Computed values

- AlBaSi2Zn (space group I-4m2, No. 119), neutral Al vacancy, 25 atoms per supercell, pure elements as reference: MACE-MPA-0 (machine-learned potential) (remark: doubtful: it relaxed to a cell whose proportions differ from the given one's by over 8%) ΔEf 0.62 eV
- ZrTi2Pt9 (space group P-3m1): MACE-MPA-0 (machine-learned potential) average volume per atom 15.8 Å^3/atom
- STeZn2 (space group I-42d, No. 122): PBEsol K0 63 GPa
- CaAgF3 (space group R3c), (11-20) surface, 8.9 Å film: HISS theoretical energy gap 5.09 eV
- CoNi2 (space group I4_1/amd, No. 141), (001) face, thickness t = 15.5 Å: r2SCAN theoretical energy gap 0.00 eV
- Pd2Se6Te (space group P-31m, No. 162): HSE06 density of states within about 0.2 eV of the Fermi energy 0.348 states/eV per atom
- Au4Cu5Ni (space group P4/mmm, No. 123), (110) face, thickness t = 6.2 Å: r2SCAN+rVV10 surface energy 1.75 J m-2
- Ga2SeTe (space group Pnma, No. 62), ultrathin sheet, 2-layer: HSE06+D3 average nearest-neighbor distance 2.500 Å, thickness between the outermost atoms 13.74 Å, average interlayer spacing 8.603 Å
- AuMgSb (space group I-4m2, No. 119), neutral Au vacancy, -2% biaxial strain in the (001) plane, 24-atom supercell: HSE12 density of states within about 0.4 eV of the Fermi energy 0.110 states/eV per atom
- V3Mo5 (space group P4/mmm), Ti substituting for V (site 1 of 2), 1 in 12: PBEsol energy of substitution -0.04 eV
- CrLi2NaO4 (space group I-42m, No. 121), neutral Cr vacancy, simulation box of 32 atoms: HSE06 largest single-site spin moment (m_max) 0.932 μ_B
- Nb5CrCN5 (space group Pm), Ta substituting for Nb (site 2 of 5), 1 in 10: HSE06 (remark: not the ground state; doubtful: it includes the strain energy of another functional's geometry) energy of substitution 0.10 eV
- Ba2HfO4 (space group I4/mmm, No. 139), (001) face, thickness t = 6.7 Å: PBE0@PBE ionization potential (IP) 5.25 eV
- Ba2BiTaO6 (space group R-3), Ni substituting for Bi, 1 in 4: PBEsol+DMFT largest screened d-shell local moment in the paramagnetic phase 1.896 μ_B, maximum instantaneous local moment of a d shell 1.924 μ_B
- Al2LaZn2 (space group I4/mmm, No. 139), Ge replacing Al, 1-in-10 replacement: HSE06 density of states within about 0.4 eV of the Fermi energy 0.234 states/eV per atom
- O8Pb2Ti3 (space group C2/m, No. 12), (110) face, thickness t = 5.3 Å: r2SCAN surface energy 0.70 J m-2
- stannite Cu2GeHgTe4, (100) face, thickness t = 6.1 Å: HSE06 theoretical minimum direct energy gap 1.198 eV
- Al2AsP (space group P3m1, No. 156), Zn replacing Al (site 5 of 8), 1-in-32 replacement: r2SCAN a-axis length 3.930 Å, lattice parameter c 25.94 Å, avg. dopant–NN distance (4 neighbors) 2.404 Å, per-atom volume change ΔV/V0 -0.071 %
- ZnTiF6 (space group Fm-3m): HSE06 theoretical largest spacing between adjacent energy levels near the Fermi level 6.534 eV, theoretical HOMO-LUMO energy gap ΔEHL 6.534 eV
- B2 MnPd (space group Pm-3m), Ni substituting for Pd, 1 in 16: PBEsol density of states within about 0.4 eV of the Fermi energy 0.650 states/eV per atom, total magnetic moment per cell 0.000 μ_B, largest single-site spin moment (m_max) 3.831 μ_B
- Mg5N4Zn (space group Pmmn, No. 59), Si replacing N (6-fold site), 1-in-16 replacement: PBEsol total magnetic moment per cell 1 μ_B, largest single-site spin moment (m_max) 0.194 μ_B
- Ta5Pd (space group P4/mmm), (110) surface, 4.6 Å film: PBEsol surface energy 2.57 J m-2
- Bi2Se6Sr3 (space group R-3m, No. 166), Sn replacing Bi, 1-in-6 replacement: rVV10 (remark: doubtful: the moment doesn't fit the electron count, so bands are partly filled on this k-mesh) total magnetic moment per cell 0.875 μ_B, largest single-site spin moment (m_max) 0.135 μ_B
- AgAl7Ca2 (space group P4mm, No. 99): HSE06 density of states within about 0.4 eV of the Fermi energy 0.202 states/eV per atom
- Ga6LaSc (space group P4/mmm, No. 123), Hg replacing Ga (next to 8 Ga and 4 La), 1-in-24 replacement: r2SCAN density of states within about 0.4 eV of the Fermi energy 0.420 states/eV per atom
- Bi2NaNbO6 (space group P2_1/c, No. 14), (010) face, thickness t = 12.1 Å: r2SCAN+D3(BJ)-ATM EA 3.01 eV
- Ba3In2Ge2 (space group Immm), (100) surface, 11.2 Å film: MS-B86bl (remark: doubtful: it includes the strain energy of another functional's geometry) surface energy 0.65 J m-2
- C6Nb4TaTi (space group P1, No. 1), neutral C vacancy (next to 5 Nb and 1 Ti), simulation box of 36 atoms: HSE06 density of states within about 0.4 eV of the Fermi energy 0.268 states/eV per atom
- PtS4V (space group C2/m, No. 12), ultrathin sheet, 2-layer: PBEsol+DMFT largest screened d-shell local moment in the paramagnetic phase 0.734 μ_B, maximum instantaneous local moment of a d shell 1.891 μ_B, quasiparticle mass enhancement factor m*/mb 1.669
- AlLa6Te2 (space group P-62m, No. 189), (10-10) face, thickness t = 22.4 Å: HSE06 theoretical energy gap 0.00 eV
- CrV (space group Imma, No. 74): r2SCAN density of states within about 0.2 eV of the Fermi energy 0.761 states/eV per atom, average Fermi velocity 4.171 10⁵ m/s
- Al5Fe4Ni (space group P4/mmm, No. 123), (110) face, thickness t = 4.0 Å: BEEF-vdW (remark: doubtful) density of states within about 0.2 eV of the Fermi energy 0.731 states/eV per atom, degree of spin polarisation around EF -38.69 %